Computed values

| crystal | space group | case | theory | remark | defect formation energy [eV] |
|---|---|---|---|---|---|
| beta-BeO | - | Va_O⁰, supercell of 32 atoms, under beryllium-rich conditions | revTPSS | doubtful: it includes the strain energy of another functional's geometry | 1.8 |
| Zn6S4SeTe | P3m1 | neutral Zn vacancy (site 3 of 6), 36-atom cell, from the pure elements | r2SCAN+D3(BJ) | doubtful: it includes the strain energy of another functional's geometry | 3.2 |
| Sn2Ge3Si7 | P3m1 | neutral Ge vacancy (site 2 of 3), 36-atom cell, from the pure elements | MACE-MPA-0 (machine-learned potential) | - | 2.7 |
| BiSb3Se3Te3 | Pm | Va_Te⁰ (next to 1 Bi and 2 Sb), 40-atom simulation cell, with respect to the elemental phases | PET-MAD-S 1.6+D3(BJ) (machine-learned potential) | - | 1.6 |
| PdTe2 | Pa-3 | neutral Pd-on-Te antisite, 24-atom cell, Te-rich | GGA-PBE | doubtful | 2.2 |
| GaAlN2 | P3m1 | Va_Al⁰ (site 2 of 3), 48-atom simulation cell, with respect to the elemental phases | SevenNet-l3i5 (machine-learned potential) | - | 8.7 |
| B27 TiSi | - | Va_Ti⁰, supercell of 32 atoms, under titanium-rich conditions | GGA-PBEsol | - | 3.5 |
| Ba2TaSnO6 | P4/mmm | Va_Ba⁰ (site 2 of 3), 40-atom simulation cell, with respect to the elemental phases | MACE-MPA-0 (machine-learned potential) | - | 1.6 |